DFT results

aluminum arsenide in F-43m, cleavage along the (111) plane, cleavage between adjacent Al and As planes spaced 2.46 Å apart by r2SCAN+rVV10 on r2SCAN geometries (remark: not checked against measurements) -> critical stress σ_c for rigid cleavage, estimated at the r²SCAN peak-stress opening 19.1 GPa